First-principles data

YNiPb2 (space group No. 63) by DFT-PBEsol → density of states within about 0.2 eV of the Fermi energy 0.486 states/eV per atom
IrNiCu2 (space group C2/m), +2% biaxial strain in the (100) plane, other dimensions held by vdW-DF-cx → density of states within about 0.2 eV of the Fermi energy 1.100 states/eV per atom, average band velocity magnitude at E_F 2.605 10⁵ m/s
L12 TiPt3 (space group No. 221), +1% uniaxial strain along [001], other dimensions held by DFT-PBEsol (remark: doubtful) → density of states within about 0.2 eV of the Fermi energy 0.457 states/eV per atom, average band velocity magnitude at E_F 2.431 10⁵ m/s
Mg2Zr2Pt3 (space group No. 166) by DFT-PBEsol → density of states within about 0.2 eV of the Fermi energy 0.527 states/eV per atom